Calculated properties

an O vacancy near the interface of amorphous Al2O3 on amorphous InGaZnO4, 2.0 Å into the amorphous Al2O3 from interface 1 by r2SCAN (remark: one site in one model; one charge is only metastable; a lower structure may be missing; the same calculation in HSE06 missed its lab check) -> transition level above valence band of amorphous InGaZnO4 (+2/+1) 2.47 eV, transition level above valence band of amorphous InGaZnO4 (+2/0) 2.01 eV
V_O + N near the interface of a-SiO2 on a-InGaZnO4, at a depth of 6.4 Å in amorphous InGaZnO4 from interface 1 by HSE06 (remark: one site in one model; the glass itself may hold the carrier; includes a wider rearrangement of the stack; an unsure charge correction; this method missed its lab check) -> transition level above valence band of amorphous InGaZnO4 (+4/-1) 2.20 eV